Simulation summary

When the (110) surface of L10 MnGa (space group P4/mmm) (9.6 Å film) is calculated with AM05, the computed band gap is 0.00 eV.
We ran DFT (PBEsol) on Ga3ScAl2N6(10-10) surface (space group P31m) (14.6 Å thick layer) and found that its computed band gap is 2.24 eV.